First-principles data

Within r2SCAN+rVV10, acetylacetone (enol) adsorbed on α-quartz SiO2(0001) with 9.7 geminal silanols per nm² (not dissociated, surface concentration 0.70E14 cm-2) (remark: this method missed its lab check) is found to have an adsorption energy, negative when adsorption is favourable of -0.67 eV.